amorphous SiO2 with 4.1 OH per nm², O atom (in a molecule with no bond to the surface; bonded to C; one of 6 alike) of intact adsorbed Mo(CO)6, coverage 0.69 per nm² by r2SCAN+rVV10 (remark: one small patch, and a learned potential made the glass; the surface is metastable, as it has a lower form) -> d_O-C 1.14 Å, height above the topmost non-hydrogen atom of the adsorbate-free surface 3.6 Å